DFT results

According to optB88-vdW, BaAu2Sn2 [I4/mmm, #139] ([110]–[001] shear strain: +3%) has a DOS within ~0.2 eV of EF of 0.483 states/eV per atom, a strain energy of 1.747 meV per atom and a shear stress of 0.712 GPa.
At the PBEsol level, SrSiAsP [I212121] (remark: doubtful) shows an average electronic part of the relative permittivity of 10.82 and a polarization-averaged long-wavelength refractive index of 3.290.
At the SCAN+rVV10 level, ZrSnS3Te [P3m1, #156] shows a DOS within ~0.2 eV of EF of 0.273 states/eV per atom.
At the r2SCAN+rVV10 level, HgSc2SeTe3 [P1, #1] (constrained to the HgAl2SeTe3 lattice) shows a computed VBM–CBM gap of 1.18 eV.
According to MACE-MPA-0 (machine-learned potential), GaBAs2 [R3m, #160] has a volume of 18.8 Å³/atom.
At the LDA level, Sn2PbSi [P-6m2] shows a volume of 30.1 Å³/atom.
At the PBEsol level, 4H-silicon carbide [P6_3mc, #186] (2.5 GPa) shows a computed smallest direct gap of 3.252 eV. Experiment gives SiC (cubic, F-43m) at ambient pressure a smallest direct gap of 6.0 eV (300 K).
At the PET-OMAD-S (machine-learned potential) level, Ag4LaY [F-43m, #216] shows a volume of 21.5 Å³/atom.
According to r2SCAN+D3(BJ)-ATM, KRhS2 [P-3m1, #164] has a lowest optical phonon frequency at Γ (imaginary shown as negative) of 110.1 cm⁻¹, an average electronic part of the relative permittivity of 8.509 and a polarization-averaged long-wavelength refractive index of 2.917.
According to RPA@r2SCAN, Ta2WNi [P4/mmm, #123] has a formation energy from the elements of -0.06 eV atom⁻¹.
At the vdW-DF2 level, La2Ni2AsP [Amm2, #38] shows a volume of 21.7 Å³/atom.
At the PBEsol level, SbTe5 [P2/m, #10] shows a volume of 31.3 Å³/atom.